DFT results

Task: estimate the SevenNet-l3i5 (machine-learned potential) result for intermetallic AuNi5Sn2 (I4/mmm, no. 139).
Answer: mean atomic volume 14 Å³ per atom

Task: estimate the MACE-MPA-0 (machine-learned potential) result for C11b Cr2Al (I4/mmm) (+1.6% biaxial strain in the (110) plane).
Answer: mean atomic volume 13 Å³ per atom

Q: What does r²SCAN give for HfZr3C2N2 (Cmmm)?
A: The mean atomic volume is 12 Å³ per atom.

Q: What does GFN1-xTB (tight binding) give for Ge2Sn5Si (Cmm2, no. 35) (remark: doubtful: it relaxed to a cell whose proportions differ from the given one's by over 8%)?
A: The mean atomic volume is 30 Å³ per atom.

Task: estimate the r2SCAN+D3(BJ) result for Sn4GeS4Se6 (P3m1, no. 156).
Answer: mean atomic volume 24 Å³ per atom

Task: estimate the rVV10 result for W3MoS5Se3 (P3m1, no. 156) (ε_[11-20] = +1.6%, uniaxial).
Answer: mean atomic volume 20 Å³ per atom

Task: estimate the GGA-PBEsol result for intermetallic Au4AgIn (C2/m, no. 12) (ε_[001] = -0.8%, uniaxial).
Answer: mean atomic volume 18 Å³ per atom

Q: What does HSE12s give for Ga4AlP2Sb3 (Cm, no. 8)?
A: The mean atomic volume is 25 Å³ per atom.

Q: What does HSE give for the cadmium mercury sulfide Cd3HgS4 (P-43m, no. 215)?
A: The mean atomic volume is 26 Å³ per atom.

Task: estimate the r²SCAN result for Sr2Ag3In (Cm).
Answer: mean atomic volume 27 Å³ per atom

Task: estimate the r²SCAN result for the barium strontium zinc antimonide BaSrZnSb2 (Cmc21, no. 36).
Answer: mean atomic volume 34 Å³ per atom

Q: What does GFN1-xTB (tight binding) give for the indium gallium nitride InGa2N3 (Imm2, no. 44) (external pressure of 5 GPa)?
A: The mean atomic volume is 13 Å³ per atom.

Task: estimate the GGA-PBEsol result for InGa2SbAs2 (Cm, no. 8).
Answer: mean atomic volume 26 Å³ per atom

Q: What does GGA-PBEsol give for intermetallic IrCu (P4/nmm, no. 129)?
A: The mean atomic volume is 13 Å³ per atom.

Q: What does MS2 give for the lithium hafnium rhodium germanide LiHfRhGe (F-43m, no. 216)?
A: The mean atomic volume is 15 Å³ per atom.

Task: estimate the GAM result for TaIr2Cu (Immm).
Answer: mean atomic volume 15 Å³ per atom

Q: What does PET-OMat-S (machine-learned potential) give for intermetallic La2TaNb3Au4 (C222, no. 21)?
A: The mean atomic volume is 22 Å³ per atom.

Q: What does MACE-MPA-0 (machine-learned potential) give for the palladium nickel oxide PdNiO2 (R-3m, no. 166) ((0001) biaxial strain, ε = -0.5%)?
A: The mean atomic volume is 11 Å³ per atom.

Task: estimate the SG4 result for tantalum phosphide (I41md, no. 109).
Answer: mean atomic volume 15 Å³ per atom

Q: What does SevenNet-0+D3(BJ) (machine-learned potential) give for ZnHfSiO5 (C2/c, no. 15)?
A: The mean atomic volume is 13 Å³ per atom.

Q: What does LDA give for ScInW2N6 (Pm) (-1% biaxial strain in the (100) plane)?
A: The mean atomic volume is 14 Å³ per atom.

Task: estimate the r²SCAN result for the titanium niobium tungsten nitride TiNb2WN4 (P3m1, no. 156).
Answer: mean atomic volume 10 Å³ per atom

Task: estimate the PET-OMat-S+D3(BJ) (machine-learned potential) result for the silver calcium oxide Ag2CaO4 (I41/a, no. 88).
Answer: mean atomic volume 13 Å³ per atom

Task: estimate the HISS+SOC result for zirconium dialuminide (P6/mmm, no. 191).
Answer: mean atomic volume 18 Å³ per atom